Calculated properties

[DFT-HSE06] HfTaCrN3 [C2/m] (remark: doubtful): E_f = -1.13 eV per atom
[DFT-PBEsol] monoclinic Nb3WNi4Ge4 [No. 6]: E_f = -0.46 eV per atom
[SevenNet-0 (machine-learned potential)] LiMg2Ni3H9 [P-3m1]: E_f = -0.24 eV per atom
[SevenNet-0 (machine-learned potential)] triclinic SiO2 [No. 1]: E_f = -2.81 eV per atom [measured: SiO2 (phase not stated): formation enthalpy = -911 kJ/mol, or -3.15 eV/atom]